{"compound": "4H polytype of SiC (P6₃mc) with beryllium substituted for 2.78% of its carbon atoms (1.3×10²¹ dopants per cm³)", "system": "periodic array of neutral dopants, site beside 4 Si (quasi-cubic), at the undoped r2SCAN lattice, site symmetry 3m, no spin-orbit coupling", "method": "DFT-r2SCAN", "remark": "not checked against measurements; another form is close in energy, and other methods may prefer it; the valence band edge is ill-defined", "calculated mean energy of the minority-spin Be p level in the gap relative to the VBM [eV]": 0.89, "calculated lower band edge of the minority-spin Be p defect band within the gap, above EV [eV]": 0.65, "calculated top of the minority-spin Be p level in the gap above the valence band edge [eV]": 1.36, "occupancy of the minority-spin Be p-like gap state [%]": 62, "fraction of the minority-spin Be p in-gap state localized on Be [%]": 27}